According to transition-state theory on r2SCAN+rVV10, trichloro(cyclopentadienyl)hafnium adsorbed on a-WO3 with 4.1 OH/nm² (W native oxide model) (1.46 nm² supercell, gas pressure 10 Pa) (remark: not checked against measurements; one patch of a glass that a learned potential made) has a log10 θ_eq of the intact molecule at 250 °C, neglecting reactions of -3.3.

According to transition-state theory on r2SCAN+rVV10, RuO4 adsorbed on a full inhibitor layer of trimethylamine (bound by NMe3 → C3H8N* + ½ H2; 3.2 per nm²) on bare Ru(0001) (1.57 nm² cell, gas at 10 Pa) (remark: not checked against measurements; with estimated vibrations) has a log10 θ_eq of the intact molecule at 250 °C, neglecting reactions of 0.0.

At the transition-state theory on ωB97M-V//r2SCAN+rVV10 level, H2 adsorbed on a full inhibitor layer of butanethiol (bound by BuSH + OH* → C4H9S* + H2O; 3.1 per nm²) on OH-terminated amorphous Ta2O5 (4.7 OH nm⁻²) (1.27 nm² supercell, gas pressure 10 Pa) (remark: r2SCAN+rVV10 missed its lab check on layers' densities and losses; one patch of a glass that a learned potential made; the slab has a lower form) shows a log10 θ_eq of the intact molecule at 250 °C, neglecting reactions of -8.3.

At the transition-state theory on HSE06-D3(BJ)//r2SCAN+rVV10 level, WCl5 adsorbed on amorphous Si3N4 surface with 4.3 NH2 nm⁻² and 4.3 NH nm⁻² (1.16 nm² supercell, gas pressure 10 Pa) (remark: not checked against measurements; includes a surface proton's move; one patch of a glass that a learned potential made; the slab has a lower form) shows a log10 θ_eq of the intact molecule at 250 °C, neglecting reactions of 0.0.

At the transition-state theory on rev-vdW-DF2//r2SCAN+rVV10 level, HfCl4 adsorbed on a full inhibitor layer of butanethiol (bound by BuSH + OH* → C4H9S* + H2O; 3.0 per nm²), less one molecule per cell, on hydroxylated monoclinic ZrO2(-111), with 4.5 bridging OH per nm² (1.33 nm² cell, gas at 10 Pa) (remark: not checked against measurements; with estimated vibrations) shows a log10 θ_eq of the intact molecule at 250 °C, neglecting reactions of 0.0.

According to transition-state theory on optB88-vdW//r2SCAN+rVV10, RuO4 adsorbed on a full inhibitor layer of acetylacetone (enol) (bound by Hacac → C5H7O2* + ½ H2; 2.7 per nm²) on clean copper (111) surface (1.48 nm² supercell, gas pressure 10 Pa) (remark: not checked against measurements; the inhibitors move aside, over an unknown barrier; with estimated vibrations) has a log10 θ_eq of the intact molecule at 250 °C, neglecting reactions of 0.0.

At the transition-state theory on optB88-vdW//r2SCAN+rVV10 level, SiHCl3 adsorbed on OH-terminated amorphous Al2O3 (7.2 OH nm⁻²) (1.11 nm² supercell, gas pressure 10 Pa) (remark: not checked against measurements; includes a surface proton's move; one patch of a glass that a learned potential made; the slab has a lower form) shows a log10 θ_eq of the intact molecule at 250 °C, neglecting reactions of -4.9.

According to transition-state theory on optB88-vdW//r2SCAN+rVV10, MoO2Cl2 adsorbed on a full inhibitor layer of (dimethylamino)trimethylsilane (bound by SiMe3(NMe2) + H* → SiC3H9* + C2H7N; 2.5 per nm²), less one molecule per cell, on α-cristobalite SiO2(101) with 4.9 single silanols per nm² (1.63 nm² cell, gas at 10 Pa) (remark: not checked against measurements; with estimated vibrations) has a log10 θ_eq of the intact molecule at 400 °C, neglecting reactions of -8.0.